formula	case	method	remark	result
a-SiO₂ with an OH site density of 4.1 sites/nm²	reaction [C2F3O2]* + MoO2Cl2 → Cl* + [C2F3O2]MoO2Cl at a full inhibitor layer of CF3COOH (bound by CF3COOH + OH* → C2O2F3* + H2O; 3.4 per nm²), 1.45 nm² of surface per supercell	HSE06-D3(BJ)//r2SCAN+rVV10	not checked against measurements; one patch of a glass that a learned potential made; the slab has a lower form	transition-state energy (relative to the separated reactants) 1.43 eV; activation barrier (from the adsorbed state) 1.85 eV; reaction energy (from the separated reactants to the adsorbed products) -0.04 eV; reaction energy (from the separated reactants to the separated products) 0.57 eV
bare ruthenium(0001)	reaction [C3H7O]* + Ru(EtCp)2 → EtCp* + [C3H7O]Ru(EtCp) (Ru(EtCp)2 = bis(ethylcyclopentadienyl)ruthenium) at a full inhibitor layer of isopropanol (bound by iPrOH → C3H7O* + ½ H2; 3.8 per nm²), 1.57 nm² of surface per supercell	rev-vdW-DF2//r2SCAN+rVV10	not checked against measurements; from a constrained structure, not a true saddle; the products lie above the transition state; the top may be a constrained point on the way into the layer	transition-state energy (relative to the separated reactants) 1.83 eV
bare tungsten(110)	reaction Hf(NMe2)4 → Hf(NMe2)3* + NMe2* (Hf(NMe2)4 = tetrakis(dimethylamido)hafnium) at a full inhibitor layer of iodoethane (bound by EtI → C2H4* + I* + ½ H2; 2.7 per nm²), 1.48 nm² of surface per supercell	rev-vdW-DF2//r2SCAN+rVV10	not checked against measurements; from a constrained structure, not a true saddle; the inhibitors move aside, over an unknown barrier; the top may be a constrained point on the way into the layer	transition-state energy (relative to the separated reactants) 0.27 eV; activation barrier (from the adsorbed state) 0.95 eV; shift of the transition-state energy by the inhibitor (inhibited less uninhibited surface, each at its best site) 3.28 eV
amorphous Si₃N₄ with 4.3×10¹⁴ cm⁻² NH₂ and 4.3×10¹⁴ cm⁻² NH	reaction N-H* + MoO2Cl2 → N-MoO2Cl* + HCl at a full inhibitor layer of benzenethiol (bound by PhSH + NH2* → C6H5S* + NH3; 3.4 per nm²), 1.16 nm² of surface per supercell	HSE06-D3(BJ)//r2SCAN+rVV10	not checked against measurements; its edge-sharing tetrahedra may be unusually reactive; one patch of a glass that a learned potential made; the slab has a lower form	transition-state energy (relative to the separated reactants) 0.66 eV; activation barrier (from the adsorbed state) 1.46 eV; reaction energy (from the separated reactants to the adsorbed products) 0.17 eV; reaction energy (from the separated reactants to the separated products) 0.47 eV